{"formula": "hexagonal SnPtCa", "sg": "P-62m", "case": "(10-10) face, 12.7 Å film", "xc": "SG4", "remark": "doubtful: it includes the strain energy of another functional's geometry", "surface formation energy [J m⁻²]": 1.07}
{"formula": "Mg2Zn3Ga4", "sg": "Fmmm", "xc": "HSE06", "remark": "doubtful: it includes the strain energy of another functional's geometry", "heat of formation [eV/atom]": -0.03}
{"formula": "hexagonal zirconium monoxide", "sg": "P-62m", "case": "Zr-site Zn (Zn_Zr) (6-fold site), 1 in 18", "xc": "PBEsol", "density of electronic states g(E) within roughly 0.4 eV on either side of the Fermi level [states/eV per atom]": 0.231}
{"formula": "tetragonal Pb3SnCs4Br12", "sg": "I4/m", "xc": "PBEsol", "reciprocal of the direction-averaged inverse hole effective mass [m_0]": 0.167, "alloy formation enthalpy from the P4/mbm parent compounds CsPbBr3 and CsSnBr3 [meV atom⁻¹]": 0.958}
{"formula": "rhombohedral MgGeSn2O6", "sg": "R3", "xc": "GW (G0W0 from HSE06)", "calculated largest eigenvalue gap in the neighborhood of the Fermi level [eV]": 3.802, "calculated energy gap between occupied and unoccupied states [eV]": 3.802}
{"formula": "monoclinic TaTi2SiGe5", "sg": "C2", "xc": "r²SCAN", "bulk elastic modulus [GPa]": 143}
{"formula": "beta′-molybdenum trioxide", "xc": "r2SCAN+rVV10", "calculated largest eigenvalue gap in the neighborhood of the Fermi level [eV]": 2.075, "calculated energy gap between occupied and unoccupied states [eV]": 2.075, "measured": "MoO3 (Pnma): optical gap 3.05 eV (approximate)"}
{"formula": "orthorhombic Au2PdTi", "sg": "Pmmn", "xc": "r²SCAN", "volume [A^3/atom]": 16.2}